DFT results

rutile germania, Al interstitial defect (Al<sub>i</sub>), [defect] = 1×10²⁰ cm⁻³, q = +3, ignoring scattering from mobile carriers by r²SCAN + T-matrix and Boltzmann transport (remark: this method missed its lab check on dopants that give free carriers; the defect's scattering is probably a little low) → average inverse relaxation time for phonon-defect scattering at 1.5 THz (force-constant change ΔK only) 4.6 ns⁻¹, average inverse relaxation time for phonon-defect scattering at 2 THz (force-constant change ΔK only) 17 ns⁻¹, average inverse relaxation time for phonon-defect scattering at 3 THz (force-constant change ΔK only) 100 ns⁻¹, average inverse relaxation time for phonon-defect scattering at 4 THz (force-constant change ΔK only) 290 ns⁻¹, average inverse relaxation time for phonon-defect scattering at 6 THz (force-constant change ΔK only) 160 ns⁻¹, average inverse relaxation time for phonon-defect scattering at 8 THz (force-constant change ΔK only) 160 ns⁻¹
3C-silicon carbide, W dopant on a Si site (W<sub>Si</sub>), q = +1, S = 1/2, n<sub>def</sub> = 1 × 10²⁰ cm⁻³, no scattering by free electrons or holes by HSE06 (partly with r²SCAN force constants) + T-matrix and Boltzmann transport (remark: the same calculation in r2SCAN missed its lab check on dopants that give free carriers; the defect's scattering is probably a little low; leaves out scattering by the defect's spin or reorientation; from a small supercell, whose images affect the defect strongly; the force constants are rough) → average inverse relaxation time for phonon-defect scattering at 2 THz (force-constant change ΔK only) 0.35 ns⁻¹, average inverse relaxation time for phonon-defect scattering at 3 THz (force-constant change ΔK only) 2.1 ns⁻¹, average inverse relaxation time for phonon-defect scattering at 4 THz (force-constant change ΔK only) 8.8 ns⁻¹, average inverse relaxation time for phonon-defect scattering at 6 THz (force-constant change ΔK only) 85 ns⁻¹, average inverse relaxation time for phonon-defect scattering at 8 THz (force-constant change ΔK only) 140 ns⁻¹, average inverse relaxation time for phonon-defect scattering at 12 THz (force-constant change ΔK only) 58 ns⁻¹